Task: estimate the r2SCAN result for Zr₂Mo₂C₃ (space group R3̄m).
Answer: G-modulus 130 GPa and Young's modulus 333 GPa